baddeleyite-type hafnium oxide, sulfur-on-oxygen substitution adjacent to lithium at an interstitial site (S$_{\mathrm{O}}$–Li$_{\mathrm{i}}$) | PBE0 (remark: some electrons of S_O–Li_i(-1) may be the host's own; some electrons of Li_i(-1) may be the host's own; a level of S_O–Li_i may be missing) | binding energy (positive if they attract) (S_O(0) + Li_i(-1) → S_O–Li_i(-1)): 0.43 eV